Simulation summary

Cd$_{6}$Mg$_{2}$S$_{7}$Se in #156 by PBEsol → direction-averaged hole mass m$_{h}$ (harmonic mean) 0.446 m_e, median optical excitation energy 5.686 eV
C$_{2}$HfSi in #160 by r2SCAN (remark: doubtful) → direction-averaged hole mass m$_{h}$ (harmonic mean) 2.746 m_e
CH$_{7}$N$_{7}$O$_{4}$ in #7, +1.2% biaxial strain in the (001) plane by r2SCAN+D4 (remark: doubtful) → direction-averaged hole mass m$_{h}$ (harmonic mean) 5.025 m_e
BaCuFSe in #129 by r2SCAN+D3(BJ) → direction-averaged hole mass m$_{h}$ (harmonic mean) 0.798 m_e
AlGa$_{2}$N$_{4}$Sc in #6, +4.5% shear strain between [100] and [010] by r2SCAN (remark: doubtful) → direction-averaged hole mass m$_{h}$ (harmonic mean) 1.284 m_e
Br$_{2}$P in #2 by optB86b-vdW (remark: doubtful) → direction-averaged hole mass m$_{h}$ (harmonic mean) 1.441 m_e
MgPb$_{3}$SnTe$_{5}$ in #160, -2% uniaxial strain along [11-20] by PBEsol (remark: doubtful: the gap is so narrow that the bands may be inverted) → direction-averaged hole mass m$_{h}$ (harmonic mean) 0.113 m_e
B3AlN2As2 in Pm by TASK → direction-averaged hole mass m$_{h}$ (harmonic mean) 0.277 m_e
BiCaLi in #194 by rMS-RPBEl (remark: doubtful: the gap is so narrow that the bands may be inverted) → direction-averaged hole mass m$_{h}$ (harmonic mean) 0.077 m_e
O$_{3}$PbZr in #38, +3% shear strain between [100] and [010] by r2SCAN → direction-averaged hole mass m$_{h}$ (harmonic mean) 0.611 m_e, strain energy per atom 2.979 meV/atom, τ 2.167 GPa
LiO$_{8}$Ta$_{3}$ in #14 by PBEsol (remark: doubtful: two programs disagree under PBEsol) → direction-averaged hole mass m$_{h}$ (harmonic mean) 2.149 m_e
BeCd$_{5}$Te$_{6}$ in #156, -2.4% biaxial strain in the (11-20) plane by r2SCAN → direction-averaged hole mass m$_{h}$ (harmonic mean) 0.310 m_e, strain energy per atom 7.985 meV/atom, ⟨σ$_{∥}$⟩ (tension positive) -1.481 GPa
Sn2Cd3Hg3Se2Te6 in P1 by r2SCAN → direction-averaged hole mass m$_{h}$ (harmonic mean) 0.472 m_e
C$_{6}$H$_{3}$I$_{3}$ in #19, at 1.5 GPa by r2SCAN (remark: doubtful) → direction-averaged hole mass m$_{h}$ (harmonic mean) 1.354 m_e
CuHfLiS$_{4}$Zn in #16 by HLE16 → direction-averaged hole mass m$_{h}$ (harmonic mean) 2.229 m_e
CdCN2 in R-3m, -1.6% biaxial strain in the (0001) plane by r2SCAN (remark: doubtful) → direction-averaged hole mass m$_{h}$ (harmonic mean) 0.844 m_e
Cs2MnBr4 in I4/mmm by HISS (remark: not the ground state) → direction-averaged hole mass m$_{h}$ (harmonic mean) 0.541 m_e, G$_{VRH}$ 7.36 GPa, E$_{VRH}$ 19.22 GPa, elastic stiffness coefficient c$_{11}$ 31.43 GPa, elastic stiffness coefficient c$_{12}$ 8.03 GPa, elastic stiffness coefficient c$_{13}$ 9.91 GPa
B$_{2}$MgS$_{4}$ in #87 by LMBJ → direction-averaged hole mass m$_{h}$ (harmonic mean) 0.784 m_e
C5FeO5 in C2/c by HSE06+D3 (remark: doubtful) → direction-averaged hole mass m$_{h}$ (harmonic mean) 6.814 m_e
In2AlPAs2 in P3m1, at 3 GPa by LAK → direction-averaged hole mass m$_{h}$ (harmonic mean) 0.249 m_e
Mg$_{4}$Se$_{2}$Te$_{3}$Zn in #8 by r2SCAN → direction-averaged hole mass m$_{h}$ (harmonic mean) 0.613 m_e
WMoAs2Br2 in P3m1, -2% biaxial strain in the (0001) plane by TASK → direction-averaged hole mass m$_{h}$ (harmonic mean) 1.731 m_e
GaInO$_{3}$ in #169 by r2SCAN (remark: doubtful) → direction-averaged hole mass m$_{h}$ (harmonic mean) 6.389 m_e
Mg$_{2}$S$_{4}$Ti in #164 by PBEsol → direction-averaged hole mass m$_{h}$ (harmonic mean) 0.881 m_e, G$_{VRH}$ 19.43 GPa, E$_{VRH}$ 52.19 GPa, elastic stiffness coefficient c$_{11}$ 75.40 GPa, elastic stiffness coefficient c$_{12}$ 38.89 GPa
ZrP2O6H2 in P-3m1 by r2SCAN+D3(BJ) → direction-averaged hole mass m$_{h}$ (harmonic mean) 1.847 m_e
CAl4Cl6O in R3m, at 1 GPa by rMS-RPBEl (remark: doubtful) → direction-averaged hole mass m$_{h}$ (harmonic mean) 1.545 m_e
MgAg2SnS4 in P-42m by LDA → direction-averaged hole mass m$_{h}$ (harmonic mean) 0.339 m_e
InGaN2 in Pmc21 by PBEsol → direction-averaged hole mass m$_{h}$ (harmonic mean) 0.184 m_e, G$_{VRH}$ 74.90 GPa, E$_{VRH}$ 194.1 GPa, polycrystalline Poisson's ratio ν (Hill average) 0.296, empirically predicted hardness H$_{V}$ 11.31 GPa
BeN$_{2}$Pb in #122 by MS0 → direction-averaged hole mass m$_{h}$ (harmonic mean) 0.266 m_e
AsGaO2S in P4mm by PBEsol+D3(BJ) → direction-averaged hole mass m$_{h}$ (harmonic mean) 0.554 m_e
C$_{26}$H$_{18}$Se$_{2}$ in #2, at 4 GPa by r2SCAN+rVV10 (remark: doubtful) → direction-averaged hole mass m$_{h}$ (harmonic mean) 2.592 m_e
K$_{2}$NbO$_{6}$Ta in #8 by PBEsol (remark: doubtful) → direction-averaged hole mass m$_{h}$ (harmonic mean) 1.440 m_e